Simulation summary

Crystal  Case  Theory  Remark  O 1s binding energy shift in the initial-state approximation, relative to the O mean in the pristine film [eV]  Initial-state O 1s core-level binding energy shift relative to the same atom in the defect-free structure [eV]
InGaZnO4 (amorphous, quench rate = 270 K/ps)  O atom (of a hydroxyl; neighbours In at 2.19 Å (which has 6 O), In at 2.19 Å (6 O), In at 2.42 Å (3 O); H at 0.983 Å; 0.98 Å from the defect) at interstitial H (charge -1; as a hydroxyl; nearest metals In at 2.6 Å, In at 2.7 Å, Ga at 2.8 Å, In at 2.8 Å and In at 3.0 Å)  r2SCAN  not checked against measurements; a learned potential made the glass; metals trap two of the electrons, and in HSE06 such forms are almost never as stable as charge +1; includes a lasting rearrangement of the glass; without the cell's charged background, about 0.2 eV higher per unit of positive charge; with the core hole its sign may differ  1.44  2.06